{"compound": "Sr2MnPt4Ga3", "space_group": "P-4m2", "method": "r2SCAN", "Sr 4d contribution to N(EF) in states per eV per Sr atom": 0.38, "Mn 3d contribution to N(EF) in states per eV per Mn atom": 0.33, "Pt 5d contribution to N(EF) in states per eV per Pt atom": 0.29, "Ga 4s contribution to N(EF) in states per eV per Ga atom": 0.082, "Ga 4p contribution to N(EF) in states per eV per Ga atom": 0.51}